First-principles data

amorphous In-Ga-Zn oxide (In:Ga:Zn = 3:2:1), O atom (bonded to 1 In, 1 Ga and 1 Zn; 3.52 Å from the defect) at interstitial H (charge -1; as a hydroxyl; nearest metals Ga at 2.4 Å, In at 2.5 Å, In at 2.8 Å, In at 3.0 Å and In at 3.6 Å); DFT-r2SCAN (remark: not checked against measurements; a learned potential made the glass; it may ionize in a larger cell; metals trap two of the electrons, and in HSE06 such forms are almost never as stable as charge +1; without the cell's charged background, about 0.2 eV higher per unit of positive charge; with the core hole its sign may differ); O 1s binding energy shift in the initial-state approximation, relative to the O mean in the pristine film -0.03 eV; defect-induced initial-state shift in the O 1s binding energy of the same atom 0.04 eV
amorphous multicomponent oxide with In, Ga and Zn cations in a mole ratio of 1:4:1, O atom (bonded to 1 In and 3 Ga; 3.76 Å from the defect) at an O vacancy with one H 2.6 Å away (charge -1; as H on metal; the missing O was bonded to 1 In and 2 Ga; the metals nearest to the vacant site are Ga at 1.4 Å, In at 1.9 Å, Ga at 2.1 Å, Zn at 3.1 Å and Ga at 3.4 Å); DFT-r2SCAN (remark: not checked against measurements; a learned potential made the glass; metals trap two of the electrons, and in HSE06 such forms are almost never as stable as charge +1; without the cell's charged background, about 0.2 eV higher per unit of positive charge; with the core hole its sign may differ); O 1s binding energy shift in the initial-state approximation, relative to the O mean in the pristine film 0.29 eV; defect-induced initial-state shift in the O 1s binding energy of the same atom -0.01 eV
amorphous multicomponent oxide with In, Ga and Zn cations in a mole ratio of 4:1:1, O atom (bonded to 1 In, 1 Ga and 1 Zn; 2.75 Å from the defect) at an O vacancy (charge 0; the missing O was bonded to 2 In, 1 Ga and 1 Zn; nearest metals Zn at 1.7 Å, Ga at 1.7 Å, In at 2.4 Å, In at 2.4 Å and Ga at 3.3 Å); DFT-r2SCAN (remark: not checked against measurements; a learned potential made the glass; with the core hole its sign may differ); O 1s binding energy shift in the initial-state approximation, relative to the O mean in the pristine film 0.16 eV; defect-induced initial-state shift in the O 1s binding energy of the same atom 0.30 eV
amorphous multicomponent oxide with In, Ga and Zn cations in a mole ratio of 2:3:1, O atom (bonded to 2 In and 1 Ga; 2.79 Å from the defect) at interstitial H (charge +1; as a hydroxyl; nearest metals Ga at 2.4 Å, Ga at 2.5 Å, Ga at 2.9 Å, Ga at 2.9 Å and In at 3.4 Å); DFT-r2SCAN (remark: not checked against measurements; a learned potential made the glass; without the cell's charged background, about 0.2 eV higher per unit of positive charge; with the core hole its sign may differ); O 1s binding energy shift in the initial-state approximation, relative to the O mean in the pristine film -0.59 eV; defect-induced initial-state shift in the O 1s binding energy of the same atom -0.03 eV